Relaxed structures from a DFT study of Ga on Si's site next to O on C's site in SiC (P63mc); 4H polytype, on the hexagonal site of Si and the quasi-cubic site of C

They can include metastable forms, forms that only their symmetry keeps from distorting, and reference structures, such as a clean host or a free molecule. Many lattices were held, and may come from another functional. Learned potentials proposed many of the starting structures, and made any amorphous part.

A supercell with the defect (79 C, 1 Ga, 1 O and 79 Si atoms, net moment 1 μB), relaxed in HSE06:
160
Lattice="-6.1558 10.6622 0 7.6948 -2.6655 -10.0772 -12.3116 -5.3311 0" pbc="T T T"
Si -4.615 -7.994 -10.076
Si -6.152 0.007 -10.064
Si -3.072 0.007 -10.061
Si -4.603 2.664 -10.063
Si -1.514 2.661 -10.058
Si -3.066 5.345 -10.058
Si 0.003 5.331 -10.076
C -6.161 -5.329 -8.187
C -3.083 -5.332 -8.181
C -7.697 -2.664 -8.189
C -4.617 -2.663 -8.189
C -1.541 -2.667 -8.189
C 1.535 -2.667 -8.194
C 4.614 -2.667 -8.192
C -9.234 0.001 -8.193
C -6.162 -0.002 -8.175
C -3.07 -0.002 -8.172
C -0.001 0 -8.188
C 3.072 0 -8.193
C -10.773 2.671 -8.181
C -7.686 2.668 -8.203
C -4.615 2.677 -8.175
C -1.533 2.664 -8.174
C 1.54 2.666 -8.186
C -6.155 5.325 -8.199
C -3.079 5.335 -8.178
C 0 5.333 -8.186
Si -3.08 -3.553 -7.557
Si -0.004 -3.559 -7.565
Si -6.159 -3.548 -7.568
Si -7.699 -0.887 -7.557
Si -4.618 -0.887 -7.555
Si -1.539 -0.891 -7.552
Si 1.532 -0.891 -7.564
Si 4.604 -0.893 -7.574
Si -9.228 1.777 -7.568
Si -6.154 1.778 -7.556
Si -3.077 1.777 -7.551
Si 0.002 1.774 -7.552
Si 3.075 1.777 -7.562
Si -7.695 4.44 -7.562
Si -4.619 4.445 -7.55
Si -1.538 4.444 -7.553
Si 1.538 4.444 -7.558
Si -3.086 7.108 -7.56
Si -0.002 7.109 -7.555
Si -4.627 -6.215 -7.549
C -7.725 -6.229 -5.682
C -9.241 -3.556 -5.665
C -6.167 -3.552 -5.663
C -3.084 -3.556 -5.66
C -10.776 -0.886 -5.663
C -7.701 -0.887 -5.663
C -4.62 -0.892 -5.659
C -1.543 -0.892 -5.658
C 1.523 -0.894 -5.669
C -12.318 1.78 -5.661
C -9.228 1.778 -5.681
C -6.157 1.775 -5.661
C -3.079 1.777 -5.658
C -0.002 1.776 -5.658
C -7.702 4.44 -5.665
C -4.624 4.441 -5.659
C -1.542 4.444 -5.659
C -6.166 7.102 -5.668
C -3.097 7.101 -5.678
C -10.806 4.457 -5.625
Si -6.216 -5.32 -5.112
Si 3.054 -0.004 -5.052
Si -7.706 -2.656 -5.049
Si -4.618 -2.666 -5.041
Si -1.541 -2.667 -5.038
Si -12.314 0.005 -5.037
Si -9.236 0.005 -5.042
Si -6.157 -0.001 -5.039
Si -3.078 0 -5.037
Si -0.007 -0.001 -5.037
Si -10.764 2.657 -5.039
Si -7.693 2.664 -5.039
Si -4.618 2.664 -5.037
Si -1.54 2.668 -5.036
Si 1.535 2.669 -5.04
Si -9.235 5.333 -5.036
Si -6.16 5.329 -5.037
Si -3.085 5.33 -5.039
Si -4.628 7.991 -5.042
Si -1.562 7.982 -5.045
O -12.609 5.39 -3.365
C -9.261 -5.339 -3.161
C -7.693 -2.673 -3.158
C -4.609 -2.65 -3.153
C -9.222 -0.012 -3.151
C -13.946 2.624 -3.194
C -10.682 2.636 -3.19
C -9.187 5.32 -3.154
C -4.642 7.993 -3.152
C -10.774 -2.664 -3.15
C -12.309 0.008 -3.148
C -6.153 -0.009 -3.149
C -3.073 0.005 -3.148
C -0.008 0 -3.148
C -7.671 2.661 -3.15
C -4.61 2.657 -3.148
C -1.535 2.669 -3.147
C -6.142 5.326 -3.149
C -3.085 5.317 -3.15
C -7.696 7.996 -3.15
Si -7.764 -4.424 -2.556
Si -10.788 -4.44 -2.52
Si -12.31 -1.768 -2.52
Si -9.235 -1.779 -2.52
Si -6.153 -1.781 -2.52
Si -3.068 -1.77 -2.517
Si -13.866 0.887 -2.53
Si -10.755 0.891 -2.527
Si -7.687 0.886 -2.522
Si -4.614 0.885 -2.521
Si -1.538 0.894 -2.519
Si -15.41 3.536 -2.531
Ga -12.313 3.455 -2.486
Si -9.212 3.54 -2.523
Si -3.077 3.549 -2.521
Si -6.143 3.551 -2.521
Si -7.671 6.223 -2.515
Si -4.613 6.216 -2.523
Si -6.163 8.886 -2.519
Si -10.552 6.322 -2.418
C -13.824 6.207 -0.673
C -10.767 -4.441 -0.624
C -12.307 -1.773 -0.622
C -9.229 -1.78 -0.623
C -6.146 -1.78 -0.626
C -13.846 0.896 -0.626
C -10.767 0.896 -0.625
C -7.692 0.888 -0.625
C -4.614 0.888 -0.624
C -1.534 0.892 -0.622
C -15.388 3.551 -0.631
C -9.227 3.558 -0.622
C -6.151 3.555 -0.624
C -3.074 3.556 -0.623
C -10.744 6.232 -0.578
C -7.681 6.221 -0.619
C -4.612 6.22 -0.625
C -9.227 8.89 -0.622
C -6.154 8.889 -0.621
C -12.304 3.571 -0.525
Si -13.848 -2.663 -0.004
Si -10.772 -2.666 0.001
Si -7.686 -2.67 -0.015
Si -15.385 0.004 -0.005
Si -12.309 0.007 -0.007
Si -9.233 0.002 -0.003
Si -6.155 0 -0.006
Si -3.075 0.002 -0.003
Si -7.693 2.665 -0.003
Si -4.617 2.666 -0.006
Si -15.381 5.324 -0.019
Si -6.147 5.33 0
Si -4.615 7.996 -0.005
